Computed values

HSE06 gives an O vacancy with added H near the interface of Al2O3 on GaN(0001) (1.1 Å into the amorphous Al2O3 from interface 2, the N face, (000-1), of GaN against Al2O3) (remark: one site in one model; one charge is only metastable; the passivant doesn't stay bonded at the defect; includes a wider rearrangement of the stack; its depth differs with its charge; this method missed its lab check) a transition level above valence band of GaN (+1/0) of 3.68 eV and a transition level above valence band of GaN (+1/-1) of 3.41 eV.